r2SCAN meta-GGA run on GeSi4 (C2/m) finished: atomic volume = 20.6 Å3/atom
DFT (PBEsol) run on Ti4Mo (I4/m) finished: ΔE_f = -0.05 eV atom⁻¹
DFT (PBEsol) run on HfAgZn4 (P4/mmm) finished: lowest q = 0 optical phonon frequency ν_opt (minus sign if imaginary) = 74.32 cm-1, ρ_ph(300 K) in the ab plane = 12.02 μΩ cm, 300 K lattice-scattering resistivity along c = 27.04 μΩ cm, electron-phonon coupling strength λ = 0.389, electron MFP at 300 K = 8.089 nm
DFT (PBEsol) run on Rh6CuNiAl4 (I4/mmm), -2.25% (100) biaxial strain, out-of-plane dimension fixed finished: DOS near E_F (about ±0.4 eV) = 0.674 states/eV per atom, spin polarisation of the electronic states near the Fermi level = -24.07 %, max. atomic spin moment m_s = 0.862 μB, total energy per atom referenced to zero strain = 22.55 meV/atom, average in-plane normal stress (+ tensile, − compressive) = -13.24 GPa
DFT-LDA run on YRuAl (P-6m2), on the lattice of YRuGa finished: DOS near E_F (about ±0.2 eV) = 0.636 states/eV per atom, mean magnitude of the group velocity on the Fermi surface = 4.825 10⁵ m/s
MACE-MPA-0 (machine-learned potential) run on Zr2MoAg (P4/mmm) finished: atomic volume = 19.5 Å3/atom
DFT (PBEsol) run on ScAgSi (P-6m2) finished: elastic-constant Debye temperature T_D = 418.7 K
HSE06 hybrid DFT run on BaIrNiAg (R3m) finished: DOS near E_F (about ±0.2 eV) = 0.313 states/eV per atom, mean magnitude of the group velocity on the Fermi surface = 4.965 10⁵ m/s
PET-OMat-S+D3(BJ) (machine-learned potential) run on In3AlSb4 (P-43m) finished: ΔE_f = -0.03 eV atom⁻¹
PET-OMAD-S (machine-learned potential) run on LaCu2Au (P4/mmm), lattice parameters set to LaPd2Au values (remark: without LO-TO splitting) finished: ω_max(Γ) = 136 cm-1
DFT (PBEsol) run on Ti6AlSi (P-6m2) finished: ΔE_f = -0.40 eV atom⁻¹
RS-DDH+SOC run on NaBiTe2 (R3m), on the lattice of InBiTe2 finished: calculated E_gap = 0.71 eV
vdW-DF3-opt1 run on CaNi3Al2 (P6/mmm), at p = 4 GPa (remark: doubtful) finished: DOS near E_F (about ±0.2 eV) = 0.382 states/eV per atom
HSE06 hybrid DFT run on NbMo2CN2 (Amm2) (remark: doubtful: it includes the strain energy of another functional's geometry) finished: ΔE_f = -0.64 eV atom⁻¹
HSE06 hybrid DFT run on Ga2O3 (R3m) finished: calculated E_gap = 3.78 eV [experimental value: Ga2O3 (β, monoclinic): band gap = 4.6 eV (direct, approximate)]
DFT (PBEsol) run on ordered Mg0.5Zn0.5O (P4/mmm) finished: Γ-point frequency of the computational cell's topmost phonon branch = 540.8 cm-1
MACE-MPA-0+D3(BJ) (machine-learned potential) run on CdSnS3 (R-3) finished: bulk modulus = 70 GPa
rVV10 run on Hf3S3Se2Te (P3m1) finished: calculated E_gap = 0.00 eV
DFT (PBEsol) run on LuSc3GaN5 (R3m) finished: shear modulus (VRH average) = 124.0 GPa, aggregate Young's modulus Y (VRH) = 310.2 GPa, C11 = 402.8 GPa, C12 = 125.1 GPa, C13 = 99.19 GPa
r2SCAN+D4 run on BaSr2H3O3Br3 (R3) finished: directionally averaged hole effective mass (harmonic mean) = 1.153 m_e, Γ-point frequency of the computational cell's topmost phonon branch = 3731 cm-1, ΔH_mix relative to SrHOBr (P3m1) and BaHOBr (P3m1) = -2.148 meV/atom
SevenNet-l3i5 (machine-learned potential) run on Mg3Pd6Ag2Au (C2/m), +1.6% (001) biaxial strain, out-of-plane dimension fixed finished: total energy per atom referenced to zero strain = 6.920 meV/atom, average in-plane normal stress (+ tensile, − compressive) = 4.064 GPa
r2SCAN meta-GGA run on BaSrScSbO6 (F-43m) finished: ΔE_f = -2.95 eV atom⁻¹
HSE06 hybrid DFT run on K5H4Cl (Immm) finished: bulk modulus = 15 GPa
PET-MAD-S 1.6+D3(BJ) (machine-learned potential) run on MgCd3S2Te2 (Cm) finished: atomic volume = 28.7 Å3/atom